Calculated properties

ωB97M-V//r2SCAN+rVV10 gives Hf(NO3)4 adsorbed on a full inhibitor layer of butanethiol (bound by BuSH + OH* → C4H9S* + H2O; 3.3 per nm²) on amorphous HfO2 with 6.7 OH/nm² (1.19 nm² cell) (remark: not checked against measurements; includes a rearrangement of the surface; one patch of a glass that a learned potential made) a non-dissociative adsorption energy (negative if bound) of -1.56 eV.

r2SCAN+rVV10 predicts that trimethylindium adsorbed on a full inhibitor layer of butanethiol (bound by BuSH → C4H9S* + ½ H2; 5.6 per nm²), less one molecule per cell, on TiN(100) (clean surface) (1.78 nm² cell) (remark: its electronic state is in doubt; the reference layer relaxed to a lower form) has a minimum interatomic distance between In of the adsorbed molecule and H of the inhibitor layer of 2.85 Å, a vertical distance of the precursor's In above the undisturbed layer's highest heavy atom of 1.8 Å and a net molecular charge in the adsorbed state (Bader partitioning) of 0.01 e.